DFT results

## Fe$_5$Pt$_2$Ni$_3$ (P4/mmm, #123), +1% biaxial strain in the (001) plane, other dimensions held
WC results
net spin moment: 1.62 μB/atom

## PbZrO3 (I4/m)
GGA-PBEsol results
remark: doubtful: it includes the strain energy of another functional's geometry
formation energy: -2.49 eV/atom

## LiAgO (I4/mmm, #139)
MACE-MPA-0+D3(BJ) (machine-learned potential) results
wavenumber of the lowest-lying optical phonon at the Brillouin zone centre (negative if imaginary): 71.06 cm-1

## Hg3P2 (Pn-3m)
GGA-PBEsol results
density of states N(E) averaged over approximately E$_F$ ± 0.2 eV: 0.355 states/eV per atom